DFT results

Calculations on Mo(N(CH3)2)2 adsorbed on Si-terminated hexagonal MoSi2(10-11) with rev-vdW-DF2 yield a minimum adsorbate–surface Mo–Si distance of 2.58 Å, a shortest Mo-Mo bond length at the adsorbate/surface interface of 2.59 Å, a minimum adsorbate–surface N–Si distance of 1.91 Å, a maximum Mo-N bond length within the adsorbate of 2.25 Å and a maximum C-N bond length within the adsorbate of 1.48 Å.